Calculated properties

Within DFT-LDA, ordered Sb2Te0.75Se0.5S1.75 [Pm, #6] (remark: doubtful: it includes the strain energy of another functional's geometry) is found to have an energy of mixing from Sb8Se5S7 and Sb8Te5S7 in the Pm structure of 1.164 meV/atom.

Within DFT-LDA, ordered Sb2Te0.25SeS1.75 [Pm, #6] (remark: doubtful: it includes the strain energy of another functional's geometry) is found to have an energy of mixing from Sb8Se5S7 and Sb8Te5S7 in the Pm structure of 1.862 meV/atom.